DFT results

Formula	Space group	System	Theory	Result
Pd3La3O11	No. 201	-	r2SCAN	shear modulus G 63 GPa; elastic modulus (E) 167 GPa
MgIn7V7O32S	No. 1	-	r2SCANh	V/N 13 Å³ per atom
alpha-Co2P2O7	-	neutral missing oxygen atom, at the O-rich extreme	r2SCAN+U	formation enthalpy 4.4 eV
ZnSbO3F	No. 2	-	r2SCAN+rVV10	net spin moment 0.0 μB/atom
Ta2S	No. 129	-	vdW-DF3-opt2	volumetric mass density 13.00 g/cm^3; energy relative to the most stable decomposition products 38 meV atom⁻¹; DOS at EF 0.64 per eV per atom
Cu3PSe2S2	No. 7	hydrogen at an interstitial site	the study of a defect (r2SCAN, against HSE06's band edges)	energy of formation of the defect with the Fermi energy at the gap centre, in the growth limit that favours it 1.76 eV
GaCu3	No. 194	(10-10) surface	r2SCAN+rVV10	E_vac − EF 4.7 eV
Cd3Na14Sb4O20	No. 1	-	r2SCAN	volumetric mass density 4.85 g/cm^3; energy relative to the most stable decomposition products 12 meV atom⁻¹; cohesive energy per atom 3.80 eV atom⁻¹
BeZnCuSi4BN8	No. 31	-	HSE06	calculated energy band gap 4.5 eV
Be3ZnSe3S	No. 31	-	r2SCAN+rVV10	shear modulus G 50 GPa; elastic modulus (E) 124 GPa
RbB3O5	No. 19	-	r2SCAN	E_form -2.6 eV atom⁻¹
SnBeMgSiN4	No. 7	-	r2SCAN	V/N 11 Å³ per atom
Fe3Pt2Ga	P2/m	-	a learned potential, on a structure that the potential relaxed and DFT didn't	mean atomic volume of the structure optimised with a machine-learned potential and not with DFT 13.31 Å³ per atom; E_f (MLIP energy and geometry, not DFT-relaxed) -0.281 eV atom⁻¹; MLIP energy above competing phases (MLIP-relaxed structure, no DFT relaxation) 62 meV atom⁻¹
In2Ca4Te5	No. 164	-	r2SCAN	shear modulus G 18 GPa; elastic modulus (E) 44 GPa
Sc5Se6S2	P21	(20-1) surface	r2SCAN+rVV10	surface energy σ 0.6 J m⁻²
GaIn2TlO5	No. 62	-	r2SCAN	V/N 14 Å³ per atom
monoclinic Sr2SiO4	-	-	G0W0@r2SCAN	calculated Eg^QP (G₀W₀) 7.59 eV
MgCuAgSiTe4	No. 82	-	r2SCAN+rVV10	V/N 29 Å³ per atom
Zn2Ag2Zr3	No. 139	(0 0 1) surface	r2SCAN	E_vac − EF 4.4 eV
TiMg4K2F14	No. 12	-	r2SCAN	net spin moment 0.0 μB/atom
Sc2GeO5	No. 58	elements: metals	HSE06	energy cost of the most favourable interchange of two atoms of different species 1.40 eV
Ga3FeAc4O12	No. 167	-	r2SCAN+U	net spin moment 0.0 μB/atom
SnHgAg2Se4	No. 31	-	r2SCAN+rVV10	E_form -0.3 eV atom⁻¹
ZnCdSi2P4	No. 82	-	r2SCAN	net spin moment 0.0 μB/atom